r²SCAN run on CdS (space group F-43m), in shear on (111) along [1-10], other stresses relaxed (remark: not checked against measurements) finished: γ_eng at τ_peak = 35 %